Simulation summary

La3B2N4 (Immm), (101) surface / r2SCAN meta-GGA / work function: 2.41 eV
YRh3C (Pm-3m), (110) surface / r2SCAN meta-GGA / work function: 3.77 eV
SrPd2Bi2 (P21/m), (100) surface / r2SCAN+rVV10 / work function: 3.97 eV
Li5MoO5 (C2/m), (22-3) surface / r2SCAN meta-GGA / work function: 3.14 eV
N2 Nd3 (P-3m1), (10-11)-oriented surface / r2SCAN meta-GGA / work function: 2.74 eV
NbMn2 (P63/mmc), (10-10) surface / r2SCAN meta-GGA / work function: 4.02 eV
ThCr2Si2-type SmNi2As2, (103)-oriented surface, no spin / r2SCAN meta-GGA / work function: 3.99 eV
V13Re2 (P-1), (11-2) surface / r2SCAN meta-GGA / work function: 4.71 eV
Ge5 Te6 (R-3m), (0001)-oriented surface / GGA-PBEsol / work function: 4.87 eV
Ta2 W5 (R-3m), (10-17)-oriented surface / r2SCAN meta-GGA / work function: 4.82 eV
Ga3 Tb1 (P6_3/mmc), (0001)-oriented surface / r2SCAN meta-GGA / work function: 3.87 eV
Ho1 Mg5 Sc4 (P4/mmm), (105)-oriented surface / r2SCAN meta-GGA / work function: 3.73 eV
Nb2 Pd1 (I4/mmm), (105)-oriented surface / r2SCAN meta-GGA / work function: 3.96 eV
Sb1 Ta1 Zr1 (Pnma), (001)-oriented surface / r2SCAN meta-GGA / work function: 4.01 eV
Mg1 Zn4 Zr3 (I4/mmm), (114)-oriented surface / r2SCAN meta-GGA / work function: 4.27 eV
Ni4 Sc3 Si4 (Immm), (114)-oriented surface, no spin / r2SCAN+rVV10 / work function: 4.18 eV
Sc3Te2Se2 (C2/m), (31-1) surface / r2SCAN meta-GGA / work function: 3.98 eV
Al4 Ca1 Gd1 (F-43m), (100)-oriented surface / r2SCAN meta-GGA / work function: 3.15 eV
La2 Rh1 (Pnma), (010)-oriented surface / r2SCAN meta-GGA / work function: 2.79 eV
HfTi5N5 (C2/m), (101) surface / r2SCAN meta-GGA / work function: 2.81 eV
YWN2 (Pnma), (111) surface / r2SCAN+rVV10 / work function: 3.58 eV
Co3 Fe2 Ge1 (P-3m1), (10-12)-oriented surface / r2SCAN meta-GGA / work function: 4.79 eV
Heusler Ni2NbGa, (211)-oriented surface, no spin / r2SCAN meta-GGA / work function: 4.37 eV
Ba1 Li4 Pd2 (P4_2/mnm), (100)-oriented surface / r2SCAN meta-GGA / work function: 2.15 eV